Calculated properties

[HSE06@PBE] Ga2S3 (space group R-3c), (11-20) surface, 9.3 Å film: electron affinity χ = 5.45 eV